Computed values

| compound | symmetry | case | functional | remark | mean atomic volume [Å³/atom] |
|---|---|---|---|---|---|
| I6 In2 La1 Na1 | #146 | - | HSE06 | - | 46 |
| Al2 Au2 C3 | #160 | - | PBEsol | - | 13 |
| W3Au | Pm-3n | - | AM05 | - | 16 |
| Ir2 Mg1 Ta1 | #225 | - | N12 | - | 15 |
| MgHg2ZnSe4 | R3m | - | WC | - | 26 |
| Zr3SiP | Cmcm | - | HSEsol | - | 19 |
| C2 Pt1 U2 | #139 | - | r2SCAN | doubtful | 16 |
| UPd2Sn2 | I4/mmm | - | LDA | - | 21 |
| MnCoHfSi2 | I-4m2 | - | MACE-MPA-0 (machine-learned potential) | doubtful: it relaxed to a cell whose proportions differ from the given one's by over 8% | 14 |
| Ir3 Si1 | #140 | - | r2SCAN | - | 14 |
| Zr2Ni4GaSb | P-3m1 | +2% uniaxial strain along [1-100] | MACE-MPA-0 (machine-learned potential) | - | 15 |
| Hg2 Mg1 S3 | #44 | - | r2SCAN | - | 25 |